Simulation summary

Compound, Symmetry, Case, Method, Remark, Result
cubic O3Y2, Ia-3, "O_i-O_i associate, charge 0, atom: Y with 8 O at 2.22 to 2.46 Å, 2.2 Å from the defect", r2SCAN ΔSCF, "such values missed their lab check, which had only other elements", "Y 3d core-level shift relative to the same site in the perfect crystal 0.12 eV; Y 3d core-level shift with respect to the site-averaged pristine bulk value 0.09 eV; initial-state component of the yttrium 3d XPS chemical shift, referenced to the same crystallographic site in the defect-free host 0.15 eV; final-state contribution to the Y 3d core-level shift relative to the same site in the perfect crystal -0.03 eV"
gaseous Co(CO)2(NO)(OH2), -, name: aquadicarbonyl(nitrosyl)cobalt, ωB97M-V//ωB97X-D3(BJ), "spin-contaminated; not a one-electron transition, so may not be a spectrum's first strong band", energy of the optimised anion (weakly bound fragments) relative to the anion at the neutral geometry -1.18 eV
dissociation of SiCl3OC(CH3)(CHC(CH3)(O))* into SiCl2OC(CH3)(CHC(CH3)(O))* and Cl* on Si-terminated IrSi(011) (lattice parameters b < a < c), -, -, harmonic transition-state theory on RPBE//rev-vdW-DF2, -, "log10 k_b (s⁻¹ per site, unit coverages) at 300 °C -5.2; log10 of the reactive sticking coefficient at 300 °C -11.6"
"gallium zinc oxide (amorphous, 5 Ga per 1 Zn)", -, "Ga atom (with a share of the trapped electrons; neighbours O at 1.86, 1.88 and 1.98 Å; nearest metal Ga at 2.38 Å; 1.7 Å from the defect) at an O vacancy holding one H (charge -1; as H on metal; the missing O was bonded to 2 Ga and 2 Zn; nearest metals Ga at 1.4 Å, Ga at 1.7 Å, Ga at 2.1 Å, Ga at 3.0 Å and Ga at 3.6 Å)", LAK on r2SCAN geometries, "such values missed their lab check; a learned potential made the glass; metals trap two of the electrons, and in HSE06 such forms are almost never as stable as charge +1", ⁷¹Ga quadrupolar coupling constant C_Q -29.7 MHz; EFG asymmetry parameter η 0.70